r2SCAN+rVV10 shifted to the HSE06 gap gives Bi<sub>3</sub>IrS<sub>6</sub> (bismuth iridium sulfide) (space group P2<sub>1</sub>/m, monoclinic) a long-wavelength refractive index of 3.38, a high-frequency dielectric constant of 11.4, a refractive index at a wavelength of 589 nm of 3.79, a long-wavelength refractive-index anisotropy of 0.233, a birefringence at 589 nm of 0.535 and a lowest photon energy with direct absorption coefficient α<sub>dir</sub> ≥ 1 μm⁻¹ of 1.65 eV.
r2SCAN+rVV10 shifted to the HSE06 gap predicts that K<sub>2</sub>Ac<sub>2</sub>PaTe<sub>6</sub> (potassium actinium protactinium telluride) (space group C2/m, monoclinic) has a long-wavelength refractive index of 2.25, a high-frequency dielectric constant of 5.04, a refractive index at a wavelength of 589 nm of 2.38, a long-wavelength refractive-index anisotropy of 0.159, a birefringence at 589 nm of 0.211 and a lowest photon energy with direct absorption coefficient α<sub>dir</sub> ≥ 1 μm⁻¹ of 2.46 eV.
r2SCAN+rVV10 shifted to the HSE06 gap gives Ge<sub>3</sub>Te<sub>2</sub>Se (space group C2/m, monoclinic) a long-wavelength refractive index of 7.72, a high-frequency dielectric constant of 59.6, a refractive index at a wavelength of 589 nm of 4.32, a long-wavelength refractive-index anisotropy of 0.065, a birefringence at 589 nm of 0.385 and a lowest photon energy with direct absorption coefficient α<sub>dir</sub> ≥ 1 μm⁻¹ of 0.49 eV.
r2SCAN+rVV10 shifted to the HSE06 gap predicts that Ca<sub>7</sub>SBr<sub>12</sub> (space group R-3, rhombohedral) has a long-wavelength refractive index of 1.78, a high-frequency dielectric constant of 3.16, a refractive index at a wavelength of 589 nm of 1.81, a long-wavelength refractive-index anisotropy of 0.006, a birefringence at 589 nm of 0.006 and an Abbe number (ν<sub>d</sub>) of 34.
r2SCAN shifted to the HSE06 gap gives Sr<sub>2</sub>VN<sub>3</sub> (strontium vanadium nitride) (space group Cmcm, orthorhombic) a long-wavelength refractive index of 2.52, a high-frequency dielectric constant of 6.35, a refractive index at a wavelength of 589 nm of 2.86, a long-wavelength refractive-index anisotropy of 0.050, a birefringence at 589 nm of 0.354 and a lowest photon energy with direct absorption coefficient α<sub>dir</sub> ≥ 1 μm⁻¹ of 1.92 eV.
r2SCAN shifted to the HSE06 gap gives Cs<sub>3</sub>Be<sub>2</sub>PaO<sub>6</sub> (cesium beryllium protactinium oxide) (space group P-3m1, trigonal) a long-wavelength refractive index of 1.80, a high-frequency dielectric constant of 3.24, a refractive index at a wavelength of 589 nm of 1.83, a long-wavelength refractive-index anisotropy of 0.008, a birefringence at 589 nm of 0.010 and an Abbe number (ν<sub>d</sub>) of 38.
r2SCAN shifted to the HSE06 gap gives KNaMgO<sub>2</sub> (potassium sodium magnesium oxide) (space group C2/c, monoclinic) a long-wavelength refractive index of 1.62, a high-frequency dielectric constant of 2.63, a refractive index at a wavelength of 589 nm of 1.65, a long-wavelength refractive-index anisotropy of 0.011, a birefringence at 589 nm of 0.010 and an Abbe number (ν<sub>d</sub>) of 31.
r2SCAN+rVV10 shifted to the HSE06 gap gives osmium tetroxide (space group I-42m, tetragonal) a long-wavelength refractive index of 2.10, a high-frequency dielectric constant of 4.41, a refractive index at a wavelength of 589 nm of 2.18, a long-wavelength refractive-index anisotropy of 0.009, a birefringence at 589 nm of 0.010 and an Abbe number (ν<sub>d</sub>) of 20.
r2SCAN shifted to the HSE06 gap gives BaSrTcO4 (space group I4mm) a long-wavelength refractive index of 2.24, a high-frequency dielectric constant of 5.01, a refractive index at a wavelength of 589 nm of 2.37, a long-wavelength refractive-index anisotropy of 0.147, a birefringence at 589 nm of 0.249 and an Abbe number (ν<sub>d</sub>) of 10.
r2SCAN+U shifted to the HSE06 gap predicts that trirutile iron(II) tantalate has a long-wavelength refractive index of 2.24, a high-frequency dielectric constant of 5.02, a refractive index at a wavelength of 589 nm of 2.33, a long-wavelength refractive-index anisotropy of 0.075, a birefringence at 589 nm of 0.091 and a lowest photon energy with direct absorption coefficient α<sub>dir</sub> ≥ 1 μm⁻¹ of 3.09 eV. Experiment gives it a refractive index of 2.3 (tapiolite, at 589 nm).
r2SCAN shifted to the HSE06 gap gives monazite-type CaSO4 (space group P21/c) a long-wavelength refractive index of 1.66, a high-frequency dielectric constant of 2.76, a refractive index at a wavelength of 589 nm of 1.67, a long-wavelength refractive-index anisotropy of 0.035, a birefringence at 589 nm of 0.037 and an Abbe number (ν<sub>d</sub>) of 80. As measured, CaSO4 (anhydrite, Cmcm) has an electronic permittivity of 2.5 (polycrystal, optical frequencies) and a size of the birefringence of 0.044 (at 589 nm, gamma minus alpha). As measured, CaSO4 (anhydrite, orthorhombic) has a refractive index of 1.576 (at 589 nm).
r2SCAN+rVV10 shifted to the HSE06 gap predicts that Ca<sub>3</sub>SnTe<sub>4</sub> (calcium tin telluride) (space group Cmmm, orthorhombic) has a long-wavelength refractive index of 2.87, a high-frequency dielectric constant of 8.23, a refractive index at a wavelength of 589 nm of 3.30, a long-wavelength refractive-index anisotropy of 0.045, a birefringence at 589 nm of 0.133 and a lowest photon energy with direct absorption coefficient α<sub>dir</sub> ≥ 1 μm⁻¹ of 2.44 eV.